First-principles data

| Compound | Case | Theory | Remark | Common logarithm of an upper bound on the high-pressure-limit rate constant in s⁻¹ at 200 °C | Common logarithm of an upper bound on the high-pressure-limit rate constant in s⁻¹ at 300 °C | Common logarithm of an upper bound on the high-pressure-limit rate constant in s⁻¹ at 400 °C |
|---|---|---|---|---|---|---|
| gas-phase reaction [Ca(acac)2]2 → 2 Ca(acac)2 | acac: acetylacetonato | a collision-limit estimate on ωB97M-V//PBE0-D3(BJ) | not checked against measurements | 0.2 | 3.5 | 5.9 |
| gas-phase reaction ScCl2(NHMe) → ScCl2 + NHMe | - | a collision-limit estimate on ωB97M(2)//PBE0-D3(BJ) | not checked against measurements | -25.3 | -17.6 | -12.3 |